crystal	space group	theory	mean Cs on-site force constant [N/m]	mean H on-site force constant [N/m]	mean S on-site force constant [N/m]	mean O on-site force constant [N/m]
monoclinic Cs2S2O3·H2O	C2/m	DFT-r2SCAN	34	262	586	382